Calculated properties

ZnB2O4 in I-4, temperature: 300
functional: DFT-HSE06
HSE06 BTE lattice thermal conductivity κL in the best-conducting direction at 300 K: 29.41 W m⁻¹ K⁻¹
average isotopically pure lattice thermal conductivity at 300 K (BTE, HSE06): 30.32 W m⁻¹ K⁻¹
four-phonon scattering fraction for heat-carrying phonons at 300 K (BTE, HSE06): 4.8 %
phonon MFP at 50% of cumulative κL at 300 K from the HSE06 Boltzmann transport equation: 234.4 nm
BTE-calculated a-axis lattice thermal conductivity κL at T = 300 K at the HSE06 level: 28.81 W m⁻¹ K⁻¹
lattice contribution to the thermal conductivity along b at 300 K (Boltzmann transport, HSE06 hybrid functional): 28.81 W m⁻¹ K⁻¹

ThRu4As10P2 in C2/m, temperature: 300
functional: DFT-HSE06
remark: k-mesh untested
HSE06 BTE lattice thermal conductivity κL in the best-conducting direction at 300 K: 5.48 W m⁻¹ K⁻¹
average isotopically pure lattice thermal conductivity at 300 K (BTE, HSE06): 5.38 W m⁻¹ K⁻¹
BTE-calculated a-axis lattice thermal conductivity κL at T = 300 K at the HSE06 level: 5.11 W m⁻¹ K⁻¹
lattice contribution to the thermal conductivity along b at 300 K (Boltzmann transport, HSE06 hybrid functional): 5.25 W m⁻¹ K⁻¹
BTE-predicted c-direction phonon thermal conductivity κph at 300 K in HSE06: 5.46 W m⁻¹ K⁻¹

CuPd3O4 in Cmmm, temperature: 300
functional: DFT-HSE06
remark: without scattering by spins
HSE06 BTE lattice thermal conductivity κL in the best-conducting direction at 300 K: 98.55 W m⁻¹ K⁻¹
average isotopically pure lattice thermal conductivity at 300 K (BTE, HSE06): 94.32 W m⁻¹ K⁻¹
BTE-calculated a-axis lattice thermal conductivity κL at T = 300 K at the HSE06 level: 76.65 W m⁻¹ K⁻¹
lattice contribution to the thermal conductivity along b at 300 K (Boltzmann transport, HSE06 hybrid functional): 98.55 W m⁻¹ K⁻¹
BTE-predicted c-direction phonon thermal conductivity κph at 300 K in HSE06: 80.35 W m⁻¹ K⁻¹

Na2LiTaNb2O6 in R3m, temperature: 300
functional: DFT-HSE06
HSE06 BTE lattice thermal conductivity κL in the best-conducting direction at 300 K: 23.89 W m⁻¹ K⁻¹
average isotopically pure lattice thermal conductivity at 300 K (BTE, HSE06): 16.61 W m⁻¹ K⁻¹
four-phonon scattering fraction for heat-carrying phonons at 300 K (BTE, HSE06): 20.6 %
phonon MFP at 50% of cumulative κL at 300 K from the HSE06 Boltzmann transport equation: 29.4 nm
BTE-calculated a-axis lattice thermal conductivity κL at T = 300 K at the HSE06 level: 23.89 W m⁻¹ K⁻¹
lattice contribution to the thermal conductivity along b at 300 K (Boltzmann transport, HSE06 hybrid functional): 23.89 W m⁻¹ K⁻¹

CsAgCuTaTe4 in Ama2, temperature: 300
functional: DFT-HSE06
HSE06 BTE lattice thermal conductivity κL in the best-conducting direction at 300 K: 0.35 W m⁻¹ K⁻¹
average isotopically pure lattice thermal conductivity at 300 K (BTE, HSE06): 0.23 W m⁻¹ K⁻¹
four-phonon scattering fraction for heat-carrying phonons at 300 K (BTE, HSE06): 26.7 %
phonon MFP at 50% of cumulative κL at 300 K from the HSE06 Boltzmann transport equation: 6.5 nm
BTE-calculated a-axis lattice thermal conductivity κL at T = 300 K at the HSE06 level: 0.23 W m⁻¹ K⁻¹
lattice contribution to the thermal conductivity along b at 300 K (Boltzmann transport, HSE06 hybrid functional): 0.13 W m⁻¹ K⁻¹

ZnBeO2 in I-42d, temperature: 300
functional: DFT-HSE06
HSE06 BTE lattice thermal conductivity κL in the best-conducting direction at 300 K: 27.56 W m⁻¹ K⁻¹
average isotopically pure lattice thermal conductivity at 300 K (BTE, HSE06): 27.77 W m⁻¹ K⁻¹
four-phonon scattering fraction for heat-carrying phonons at 300 K (BTE, HSE06): 3.6 %
phonon MFP at 50% of cumulative κL at 300 K from the HSE06 Boltzmann transport equation: 159.8 nm
BTE-calculated a-axis lattice thermal conductivity κL at T = 300 K at the HSE06 level: 27.56 W m⁻¹ K⁻¹
lattice contribution to the thermal conductivity along b at 300 K (Boltzmann transport, HSE06 hybrid functional): 27.56 W m⁻¹ K⁻¹

ZnBeTe2 in P3m1, temperature: 300
functional: DFT-HSE06
HSE06 BTE lattice thermal conductivity κL in the best-conducting direction at 300 K: 15.63 W m⁻¹ K⁻¹
average isotopically pure lattice thermal conductivity at 300 K (BTE, HSE06): 14.56 W m⁻¹ K⁻¹
four-phonon scattering fraction for heat-carrying phonons at 300 K (BTE, HSE06): 13.6 %
phonon MFP at 50% of cumulative κL at 300 K from the HSE06 Boltzmann transport equation: 112.3 nm
BTE-calculated a-axis lattice thermal conductivity κL at T = 300 K at the HSE06 level: 15.63 W m⁻¹ K⁻¹
lattice contribution to the thermal conductivity along b at 300 K (Boltzmann transport, HSE06 hybrid functional): 15.63 W m⁻¹ K⁻¹

B1 AlN
functional: DFT-HSE06
HSE06 BTE lattice thermal conductivity κL in the best-conducting direction at 300 K: 80.67 W m⁻¹ K⁻¹